Calculated properties

Within PBEsol+DMFT, TiIrP (space group Pnma) is found to have a largest long-lived d-shell local moment in the paramagnetic state of 0.075 μB and a maximum equal-time d-shell moment of 1.605 μB. NiCu6Zn (space group P4/mmm) was studied in PBEsol+DMFT, where its largest long-lived d-shell local moment in the paramagnetic state equals 0.111 μB, its maximum equal-time d-shell moment equals 0.965 μB and its m*/m_band equals 1.250. a Mn3Ga2Al2(100) slab (space group C2/m) (4.0 Å film) was studied in PBEsol+DMFT, where its largest long-lived d-shell local moment in the paramagnetic state equals 3.507 μB and its maximum equal-time d-shell moment equals 3.647 μB. W2MoSiC4 (space group P3m1) was studied in PBEsol+DMFT, where its largest long-lived d-shell local moment in the paramagnetic state equals 0.197 μB, its maximum equal-time d-shell moment equals 1.760 μB and its m*/m_band equals 1.068. Cu3Se2Cl2 (space group I213) was studied in PBEsol+DMFT, where its largest long-lived d-shell local moment in the paramagnetic state equals 0.033 μB, its maximum equal-time d-shell moment equals 0.460 μB and its m*/m_band equals 1.019. Within PBEsol+DMFT, Au replacing Pt in RuPtAl2 (space group P4/mmm) (1 in 8) is found to have a largest long-lived d-shell local moment in the paramagnetic state of 0.073 μB and a maximum equal-time d-shell moment of 1.366 μB. Within PBEsol+DMFT, Ti3Au5 (space group P4/mmm) is found to have a largest long-lived d-shell local moment in the paramagnetic state of 0.435 μB and a maximum equal-time d-shell moment of 1.700 μB. Within PBEsol+DMFT, a MnFe2PdNi2(110) slab (space group P4/mmm) (5.5 Å film) is found to have a largest long-lived d-shell local moment in the paramagnetic state of 3.943 μB and a maximum equal-time d-shell moment of 4.019 μB. Within PBEsol+DMFT, Al replacing vanadium in 1T-vanadium(IV) sulfide (25% Al) is found to have a largest long-lived d-shell local moment in the paramagnetic state of 0.478 μB and a maximum equal-time d-shell moment of 1.810 μB. Within PBEsol+DMFT, PdNi (space group P3m1) is found to have a largest long-lived d-shell local moment in the paramagnetic state of 0.581 μB, a maximum equal-time d-shell moment of 1.063 μB and a m*/m_band of 2.675. Hf replacing Sc in ScTiMn4 (space group F-43m) (1 in 4) was studied in PBEsol+DMFT, where its largest long-lived d-shell local moment in the paramagnetic state equals 0.818 μB and its maximum equal-time d-shell moment equals 2.210 μB. Within PBEsol+DMFT, Cu replacing Ru (site 3 of 3) in Ru3Rh3Co (space group R3m) (16.7% Cu) is found to have a largest long-lived d-shell local moment in the paramagnetic state of 0.871 μB and a maximum equal-time d-shell moment of 1.693 μB. The (10-11) surface of Fe3Ge2 (space group R-3m) (8.3 Å film) was studied in PBEsol+DMFT, where its largest long-lived d-shell local moment in the paramagnetic state equals 2.081 μB and its maximum equal-time d-shell moment equals 2.460 μB. Within PBEsol+DMFT, ScZrRh2 (space group Fm-3m) is found to have a largest long-lived d-shell local moment in the paramagnetic state of 0.069 μB, a maximum equal-time d-shell moment of 1.208 μB and a m*/m_band of 1.069. Within PBEsol+DMFT, cobalt monogermanide (space group Pnma) is found to have a largest long-lived d-shell local moment in the paramagnetic state of 0.215 μB, a maximum equal-time d-shell moment of 1.377 μB and a m*/m_band of 1.434. Within PBEsol+DMFT, Ba2LaTi2O7 (space group I4/mmm) is found to have a largest long-lived d-shell local moment in the paramagnetic state of 0.207 μB and a maximum equal-time d-shell moment of 1.253 μB.